Calculated properties

Al4Cu2Ir (No. 65) / GGA-PBEsol / mean atomic volume 14.3 A^3/atom
Al2LuYO6 (No. 148) / SevenNet-l3i5 (machine-learned potential) / mean atomic volume 12.7 A^3/atom
Al3CuRu2 (No. 123) / HSE / mean atomic volume 13.2 A^3/atom
Mo5HfGe2 (No. 115) / GGA-PBEsol / mean atomic volume 15.3 A^3/atom
GaAgI4 (No. 82) / GGA-PBEsol / mean atomic volume 38.4 A^3/atom
Ag2CaGeS4 (No. 23) / DFT-LDA / mean atomic volume 20.2 A^3/atom
FeAgNaBr4 (No. 10) / r²SCAN / mean atomic volume 27.6 A^3/atom
BiCuO2 (P63/mmc) / PET-OMat-S+D3(BJ) (machine-learned potential) / mean atomic volume 17.2 A^3/atom
GaZn3Ni3 (No. 166) / HISS / mean atomic volume 13.0 A^3/atom
Ti2WB2 (P4/mbm) / GGA-PBEsol / mean atomic volume 11.3 A^3/atom
BeMgGe2As3P (No. 1) / GGA-PBEsol / mean atomic volume 21.4 A^3/atom
Ga6InP7 (No. 160) / GFN1-xTB (tight binding) / mean atomic volume 22.8 A^3/atom